When Sc$_{2}$GeS$_{4}$ (Pnma, orthorhombic) is calculated with r2SCAN + SOC, the valence-band spin-splitting energy is 0.00 meV, the valence-band linear Rashba/Dresselhaus spin-splitting coefficient is 0.00 eV Å, the conduction-band spin splitting is 0.00 meV and the linear spin-splitting coefficient of the conduction band is 0.00 eV Å.
When AgMoO$_{2}$(PO$_{4}$) (P2$_{1}$/c, monoclinic) is calculated with r2SCAN + SOC, the valence-band spin-splitting energy is 0.00 meV, the valence-band linear Rashba/Dresselhaus spin-splitting coefficient is 0.00 eV Å, the conduction-band spin splitting is 0.00 meV and the linear spin-splitting coefficient of the conduction band is 0.00 eV Å.
We ran r2SCAN + SOC on C$_{8}$H$_{7}$N$_{3}$OS (P2$_{1}$/c, monoclinic) and found that its valence-band spin-splitting energy is 0.00 meV, its valence-band linear Rashba/Dresselhaus spin-splitting coefficient is 0.00 eV Å, its conduction-band spin splitting is 0.00 meV and its linear spin-splitting coefficient of the conduction band is 0.00 eV Å.
When CuAsO$_{2}$ (P$\bar{1}$, triclinic) is calculated with r2SCAN + SOC, the valence-band spin-splitting energy is 0.00 meV, the valence-band linear Rashba/Dresselhaus spin-splitting coefficient is 0.00 eV Å, the conduction-band spin splitting is 0.00 meV and the linear spin-splitting coefficient of the conduction band is 0.00 eV Å.
When Ac3BiSn4O14 (R-3m) is calculated with r2SCAN + SOC, the valence-band spin-splitting energy is 0.00 meV, the valence-band linear Rashba/Dresselhaus spin-splitting coefficient is 0.00 eV Å, the conduction-band spin splitting is 0.00 meV and the linear spin-splitting coefficient of the conduction band is 0.00 eV Å.
When C$_{16}$H$_{12}$FeN$_{8}$ (C2/c, monoclinic) is calculated with r2SCAN + SOC, the valence-band spin-splitting energy is 0.00 meV, the valence-band linear Rashba/Dresselhaus spin-splitting coefficient is 0.00 eV Å, the conduction-band spin splitting is 0.00 meV and the linear spin-splitting coefficient of the conduction band is 0.00 eV Å.
We ran r2SCAN + SOC on Rb$_{5}$ScO$_{4}$ (Pmmn, orthorhombic) and found that its valence-band spin-splitting energy is 0.00 meV, its valence-band linear Rashba/Dresselhaus spin-splitting coefficient is 0.00 eV Å, its conduction-band spin splitting is 0.00 meV and its linear spin-splitting coefficient of the conduction band is 0.00 eV Å.
We ran r2SCAN + SOC on C$_{8}$H$_{8}$BrNO$_{2}$ (P2$_{1}$, monoclinic) and found that its valence-band spin-splitting energy is 3 meV and its conduction-band spin splitting is 0.00 meV.
We ran r2SCAN + SOC on C$_{6}$H$_{6}$N$_{4}$Ni (Pbcn, orthorhombic) and found that its valence-band spin-splitting energy is 0.00 meV, its valence-band linear Rashba/Dresselhaus spin-splitting coefficient is 0.00 eV Å, its conduction-band spin splitting is 0.00 meV and its linear spin-splitting coefficient of the conduction band is 0.00 eV Å.
When Rb$_{2}$MgGeTe$_{4}$ (I$\bar{4}$2m, tetragonal) is calculated with r2SCAN + SOC, the valence-band spin-splitting energy is 0.00 meV, the conduction-band spin splitting is 0.00 meV and the linear spin-splitting coefficient of the conduction band is 0.07 eV Å.
We ran r2SCAN + SOC on magnesium fluorosilicate (P$\bar{3}$1c, trigonal) and found that its valence-band spin-splitting energy is 0.00 meV, its valence-band linear Rashba/Dresselhaus spin-splitting coefficient is 0.00 eV Å, its conduction-band spin splitting is 0.00 meV and its linear spin-splitting coefficient of the conduction band is 0.00 eV Å.
We ran r2SCAN + SOC on CuBe$_{2}$GaS$_{4}$ (I$\bar{4}$2m, tetragonal) and found that its valence-band spin-splitting energy is 0.00 meV and its conduction-band spin splitting is 0.00 meV.